Task: estimate the r²SCAN on r²SCAN+rVV10 geometries result for a free-standing (111) film of 5 cation layers cut from polar orthorhombic (Pca21) Hf0.5Zr0.5O2 (polar axis c, Hf and Zr in alternate planes, with 1 × (O²⁻ added on the positive face and O²⁻ taken off on the negative face) per 45 Å² cell) (remark: not checked against measurements; it may have no barrier to the lower form; only metastable).
Answer: vacuum level at the polarization's positive face minus that at its negative face 2.96 eV